Computed values

Crystal  Symmetry  Case  Theory  Result  measured
AlAs$_4$BGa$_6$N$_4$  P1  -  B3LYP  theoretical direct band gap 0.527 eV  -
α-lead(IV) oxide  -  uniaxially strained by -2.4% along [100], zero transverse strain  BEEF-vdW  theoretical E$_g$ 0.00 eV  unstrained PbO2 (β, P42/mnm): optical gap 1.7 eV
CuPN2  I-42d  +0.8% biaxial strain in the (100) plane  TASK  m$_e$* 0.39 mₑ  -
MoSn$_2$  Fddd  -  PET-OMat-S (machine-learned potential)  G$_H$ 67.88 GPa; VRH Young's modulus 170.5 GPa; VRH Poisson's ratio 0.256; polycrystalline longitudinal sound velocity 4.870 km/s; polycrystalline transverse sound velocity 2.790 km/s; θ$_D$ from the mean sound velocity 333.6 K  -